theta-Al2O3 (space group C2/m), Ca migration by the interstitial mechanism, path: the lowest for long-range travel along one line, charge +2 by PBEsol (remark: not checked against measurements) => migration barrier 0.79 eV, migration volume ΔVm = ∂Em/∂P 3.6 Å3, strain derivative of the migration barrier for biaxial strain in the (001) plane (tensile positive) -159 meV/%, change in migration barrier per unit tensile strain, uniaxial stress along [100] -126 meV/%
diffusion of the interstitial H along the (114)[1-10] symmetric tilt grain boundary in C11b MoSi2 by PBEsol (remark: not checked against measurements) => migration energy barrier in the [1-10] direction 0.85 eV, migration energy barrier in the [22-1] direction 1.23 eV, minimum migration barrier over directions, relative to the bulk value 0.43 eV, migration barrier in the easiest direction minus the bulk's, plus the segregation energy -0.43 eV
Mo3Si (space group Pm-3n), vanadium diffusing by the vacancy mechanism, on Mo's site, paired with a vacancy of Mo by r2SCAN (remark: not checked against measurements; activation energies built on it missed their lab check) => barrier to long-range 3D migration 3.03 eV, maximum saddle-point energy of the dopant-moving jumps, with the lowest dopant–vacancy pair as zero 3.03 eV
RuSi (space group Pm-3m), Mn migration by the vacancy mechanism, on Si's site, paired with a vacancy of Si by PBEsol on r2SCAN geometries (remark: not checked against measurements; activation energies built on it missed their lab check) => barrier to long-range 3D migration 3.28 eV, maximum saddle-point energy of the dopant-moving jumps, with the lowest dopant–vacancy pair as zero 3.28 eV
Ta5N6 (space group P63/mcm), Os migration by the interstitial mechanism by PBEsol on r2SCAN geometries (remark: not checked against measurements; may be a little too low, as the path may rely on the cell's periodic images) => activation energy for migration within the (001) plane 3.37 eV, upper-bound activation energy for migration in three dimensions 5.05 eV, solution energy at the highest saddle point, relative to bulk Os 8.74 eV
diffusion of the O vacancy along the Σ5 (310)[001] symmetric tilt grain boundary in rock-salt MgO, charge 0 by HSE06 (remark: the same calculation in r2SCAN missed its lab check; not relaxed in its magnetic state) => migration energy barrier in the [001] direction 3.03 eV, migration energy barrier in the [1-30] direction 3.44 eV, minimum migration barrier over directions, relative to the bulk value -1.72 eV, migration barrier in the easiest direction minus the bulk's, plus the segregation energy -2.32 eV
RhSi (space group Pnma), diffusion of interstitial iridium, axes b < a < c by RPBE on r2SCAN geometries (remark: not checked against measurements) => diffusion barrier along [010] 1.22 eV, barrier to long-range 3D migration 2.18 eV, solution energy at the highest saddle point, relative to bulk Ir 3.88 eV, energy of the true interstitial relative to the lowest-energy configuration, in which it occupies a host site 0.24 eV, migration barrier for purely interstitial diffusion, without occupying a host lattice site 1.73 eV
Nb4N3 (space group I4/mmm), Ir migration by the interstitial mechanism by RPBE on r2SCAN geometries (remark: not checked against measurements) => activation energy for migration within the (001) plane 3.03 eV, upper-bound activation energy for migration in three dimensions 3.82 eV, solution energy at the highest saddle point, relative to bulk Ir 7.49 eV